Computed values

When an O atom (bonded to 2 In and 1 Ga; 2.83 Å from the defect) at an O vacancy holding one H (charge -1; as H on metal; the missing O was bonded to 3 In and 1 Zn; nearest metals Zn at 1.6 Å, In at 1.9 Å, In at 2.4 Å, In at 2.4 Å and Ga at 3.5 Å) in non-crystalline InGaZnO4 is calculated with r²SCAN (remark: such values missed their lab check; a learned potential made the glass; metals trap two of the electrons, and in HSE06 such forms are almost never as stable as charge +1), the quadrupole coupling C_Q of ¹⁷O is 5.51 MHz and the field-gradient asymmetry η is 0.25.
When an O atom (bonded to 1 In and 2 Ga; 3.47 Å from the defect) at interstitial H (charge +1; as a hydroxyl; nearest metals Ga at 2.3 Å, Ga at 2.4 Å, Ga at 2.5 Å, Ga at 2.8 Å and Ga at 3.4 Å) in amorphous In-Ga oxide (In:Ga = 1:5) is calculated with HSE06 on r2SCAN geometries (remark: such values missed their lab check; a learned potential made the glass; includes a lasting rearrangement of the glass), the quadrupole coupling C_Q of ¹⁷O is 4.51 MHz.
We ran HSE06 on r2SCAN geometries on an O atom (bonded to 4 In at 2.15 to 2.31 Å) in indium gallium oxide (amorphous, 3 In per 1 Ga) (defect-free, quenched sample 3) (remark: such values missed their lab check; a learned potential made the glass) and found that its quadrupole coupling C_Q of ¹⁷O is 2.46 MHz.
We ran LAK on r2SCAN geometries on an O atom (bonded to 3 In and 1 Ga; 3.27 Å from the defect) at interstitial H (charge -1; as H on metal; nearest metals In at 1.9 Å, In at 1.9 Å, Ga at 2.7 Å, Zn at 3.0 Å and Zn at 3.0 Å) in amorphous In-Ga-Zn-O (In:Ga:Zn = 3:1:1) (remark: such values missed their lab check; a learned potential made the glass; usually not the lowest form at this charge; includes a lasting rearrangement of the glass; the sign means little, as η is near 1) and found that its quadrupole coupling C_Q of ¹⁷O is 2.33 MHz.
When an O atom (bonded to 1 In, 1 Ga and 1 Zn; 2.96 Å from the defect) at an O vacancy holding one H (charge -1; as H on metal; the missing O was bonded to 2 Ga and 1 Zn; nearest metals Ga at 1.6 Å, Zn at 2.0 Å, In at 3.0 Å, Zn at 3.2 Å and Zn at 3.4 Å) in amorphous In-Ga-Zn oxide (In:Ga:Zn = 1:1:2) is calculated with HSE06 on r2SCAN geometries (remark: such values missed their lab check; a learned potential made the glass; it may ionize in a larger cell; metals trap two of the electrons, and in HSE06 such forms are almost never as stable as charge +1; includes a lasting rearrangement of the glass), the quadrupole coupling C_Q of ¹⁷O is 5.14 MHz.
We ran LAK on r2SCAN geometries on an O atom (bonded to 3 In and 1 Zn at 1.95 to 2.36 Å) in amorphous In-Ga-Zn-O (In:Ga:Zn = 3:1:2) (defect-free, quenched sample 4) (remark: such values missed their lab check; a learned potential made the glass) and found that its quadrupole coupling C_Q of ¹⁷O is 3.15 MHz.
When an O atom (bonded to 1 In and 2 Zn; 3.12 Å from the defect) at interstitial H (charge +1; as a hydroxyl; nearest metals Zn at 2.5 Å, Zn at 2.5 Å, Zn at 2.5 Å, Zn at 2.6 Å and Zn at 2.7 Å) in indium zinc oxide (amorphous, 1 In per 5 Zn) is calculated with r²SCAN (remark: such values missed their lab check; a learned potential made the glass), the quadrupole coupling C_Q of ¹⁷O is 5.05 MHz and the field-gradient asymmetry η is 0.78.
We ran r²SCAN on an O atom (bonded to 1 Ga and 2 Zn; 3.55 Å from the defect) at an O vacancy (charge 0; the missing O was bonded to 1 In and 2 Ga; nearest metals Ga at 1.2 Å, In at 1.9 Å, Ga at 2.1 Å, Ga at 3.3 Å and Zn at 3.4 Å) in amorphous In-Ga-Zn-O (In:Ga:Zn = 2:1:2) (remark: such values missed their lab check; a learned potential made the glass; it may ionize in a larger cell) and found that its quadrupole coupling C_Q of ¹⁷O is 5.28 MHz and its field-gradient asymmetry η is 0.43.
We ran LAK on r2SCAN geometries on an O atom (bonded to 1 In, 1 Ga and 1 Zn; 3.30 Å from the defect) at interstitial H (charge +1; as a hydroxyl; nearest metals Ga at 2.4 Å, In at 2.5 Å, Ga at 2.7 Å, Ga at 2.8 Å and In at 3.2 Å) in amorphous In-Ga-Zn-O (In:Ga:Zn = 2:2:1) (remark: such values missed their lab check; a learned potential made the glass) and found that its quadrupole coupling C_Q of ¹⁷O is 4.96 MHz.
We ran r²SCAN on an O atom (bonded to 3 In at 2.08 to 2.27 Å) in amorphous In-Ga-Zn-O (In:Ga:Zn = 10:1:1) (defect-free, quenched sample 1) (remark: such values missed their lab check; a learned potential made the glass) and found that its quadrupole coupling C_Q of ¹⁷O is -2.84 MHz and its field-gradient asymmetry η is 0.59.
When an O atom (bonded to 2 Ga and 1 Zn; 2.48 Å from the defect) at an O vacancy (charge +2; the missing O was bonded to 2 In and 1 Ga; nearest metals In at 2.3 Å, In at 2.3 Å, Ga at 2.4 Å, Zn at 2.6 Å and Zn at 3.4 Å) in amorphous In-Ga-Zn oxide (In:Ga:Zn = 4:2:3) is calculated with r²SCAN (remark: such values missed their lab check; a learned potential made the glass), the quadrupole coupling C_Q of ¹⁷O is 4.11 MHz and the field-gradient asymmetry η is 0.46.
We ran LAK on r2SCAN geometries on an O atom (bonded to 2 In, 1 Ga and 1 Zn at 1.97 to 2.20 Å) in amorphous In-Ga-Zn-O (In:Ga:Zn = 3:2:1) (defect-free, quenched sample 2) (remark: such values missed their lab check; a learned potential made the glass; the sign means little, as η is near 1) and found that its quadrupole coupling C_Q of ¹⁷O is 1.63 MHz.
We ran r²SCAN on an O atom (bonded to 2 In and 1 Ga; 3.70 Å from the defect) at interstitial H (charge +1; as a hydroxyl; nearest metals Ga at 2.4 Å, In at 2.7 Å, In at 2.8 Å, Ga at 2.9 Å and Zn at 3.0 Å) in amorphous In-Ga-Zn-O (In:Ga:Zn = 2:1:1) (remark: such values missed their lab check; a learned potential made the glass) and found that its quadrupole coupling C_Q of ¹⁷O is 5.14 MHz and its field-gradient asymmetry η is 0.52.
We ran r²SCAN on an O atom (bonded to 4 In; 3.95 Å from the defect) at interstitial H (charge +1; as a hydroxyl; nearest metals Zn at 2.3 Å, In at 2.6 Å, In at 2.7 Å, In at 2.8 Å and In at 2.8 Å) in indium zinc oxide (amorphous, 2 In per 1 Zn) (remark: such values missed their lab check; a learned potential made the glass) and found that its quadrupole coupling C_Q of ¹⁷O is 2.83 MHz and its field-gradient asymmetry η is 0.09.
We ran HSE06 on r2SCAN geometries on an O atom (bonded to 4 Zn; 3.90 Å from the defect) at interstitial H (charge -1; as H on metal; nearest metals Zn at 1.7 Å, Zn at 1.7 Å, In at 2.8 Å, Ga at 3.0 Å and Zn at 3.4 Å) in amorphous In-Ga-Zn oxide (In:Ga:Zn = 1:1:4) (remark: such values missed their lab check; a learned potential made the glass; usually not the lowest form at this charge; the sign means little, as η is near 1) and found that its quadrupole coupling C_Q of ¹⁷O is 3.56 MHz.
We ran HSE06 on r2SCAN geometries on an O atom (bonded to 2 In and 2 Zn; 3.20 Å from the defect) at an O vacancy (charge +2; the missing O was bonded to 3 In and 1 Zn; nearest metals In at 2.4 Å, In at 2.5 Å, Zn at 2.7 Å, In at 2.9 Å and Zn at 3.1 Å) in amorphous In-Ga-Zn oxide (In:Ga:Zn = 5:1:6) (remark: such values missed their lab check; a learned potential made the glass) and found that its quadrupole coupling C_Q of ¹⁷O is -2.79 MHz.
We ran LAK on r2SCAN geometries on an O atom (bonded to 3 Ga; 3.32 Å from the defect) at an O vacancy (charge 0; the missing O was bonded to 3 Ga; nearest metals Ga at 1.6 Å, Ga at 1.6 Å, Ga at 2.4 Å, Ga at 3.2 Å and Zn at 3.4 Å) in amorphous In-Ga-Zn-O (In:Ga:Zn = 1:2:1) (remark: such values missed their lab check; a learned potential made the glass) and found that its quadrupole coupling C_Q of ¹⁷O is 5.64 MHz.
When an O atom (bonded to 1 In and 2 Ga; 3.93 Å from the defect) at an O vacancy holding one H (charge +1; as H on metal; the missing O was bonded to 2 In and 1 Ga; nearest metals Ga at 1.7 Å, In at 2.1 Å, In at 3.3 Å, In at 3.5 Å and Ga at 3.6 Å) in amorphous In-Ga-Zn oxide (In:Ga:Zn = 2:3:1) is calculated with LAK on r2SCAN geometries (remark: such values missed their lab check; a learned potential made the glass), the quadrupole coupling C_Q of ¹⁷O is 5.42 MHz.
When an O atom (bonded to 2 In and 2 Ga; 2.98 Å from the defect) at interstitial H (charge +1; as a hydroxyl; nearest metals In at 2.4 Å, In at 2.6 Å, In at 2.7 Å, Zn at 2.7 Å and In at 3.1 Å) in amorphous In-Ga-Zn oxide (In:Ga:Zn = 4:1:1) is calculated with HSE06 on r2SCAN geometries (remark: such values missed their lab check; a learned potential made the glass), the quadrupole coupling C_Q of ¹⁷O is 2.46 MHz.
We ran HSE06 on r2SCAN geometries on an O atom (neighbours Ga at 1.93 Å (which has 4 O), Zn at 2.00 Å (4 O), Zn at 2.00 Å (4 O), In at 2.51 Å (5 O); 2.87 Å from the defect) at an O vacancy (charge +2; the missing O was bonded to 1 In and 2 Zn; nearest metals In at 2.3 Å, Zn at 2.6 Å, Zn at 2.9 Å, Zn at 2.9 Å and Zn at 3.1 Å) in amorphous In-Ga-Zn oxide (In:Ga:Zn = 1:3:6) (remark: such values missed their lab check; a learned potential made the glass; the sign means little, as η is near 1) and found that its quadrupole coupling C_Q of ¹⁷O is -2.32 MHz and its field-gradient asymmetry η is 0.98.
We ran LAK on r2SCAN geometries on an O atom (bonded to 4 Zn at 1.97 to 2.02 Å) in indium zinc oxide (amorphous, 1 In per 2 Zn) (defect-free, quenched sample 1) (remark: such values missed their lab check; a learned potential made the glass) and found that its quadrupole coupling C_Q of ¹⁷O is 2.48 MHz.
We ran LAK on r2SCAN geometries on an O atom (bonded to 1 In and 3 Zn; 3.98 Å from the defect) at an O vacancy holding one H (charge -1; as H on metal; the missing O was bonded to 1 In and 3 Ga; nearest metals Ga at 1.8 Å, Ga at 2.2 Å, In at 2.2 Å, Ga at 2.4 Å and Ga at 3.0 Å) in amorphous In-Ga-Zn-O (In:Ga:Zn = 1:3:2) (remark: such values missed their lab check; a learned potential made the glass; metals trap two of the electrons, and in HSE06 such forms are almost never as stable as charge +1; includes a lasting rearrangement of the glass) and found that its quadrupole coupling C_Q of ¹⁷O is 1.83 MHz.